Simulation summary

With PBE0-D3(BJ), we obtain for the gas-phase reaction BMe2(NHMe) → BHMe2 + HN=CH2 an imaginary frequency of the transition state (absolute value) of 330 cm⁻¹, a length of the C-H bond being cleaved at the first-order saddle point of 2.103 Å, a length of the B-N bond being cleaved at the first-order saddle point of 1.777 Å and an internuclear distance of the partially formed B-H bond in the activated complex of 1.244 Å.
With HSE06 on r²SCAN+rVV10 geometries, we obtain for polar o-Hf0.5Zr0.5O2 with 6.25% of the cations replaced by Ge ((111) thin film under -1% biaxial strain, one quasirandom Hf15Zr15Ge2O64 supercell) (remark: not checked against measurements) a computed VBM–CBM gap (counting any defect levels) of 5.57 eV.